{"formula": "AlN", "case": "substitutional Pt on the Al site (Pt_{Al}), charge +1, spin 1, about C3v symmetry, nucleus: Al with 4 N at 1.88 to 1.90 Å, 5.39 Å from the atom with the most spin, mean of 3 alike", "xc": "r2SCAN on HSE06 geometries", "e²qQ/h of ²⁷Al [MHz]": 1.86, "Voronoi atomic spin population ρ [electrons]": -0.001}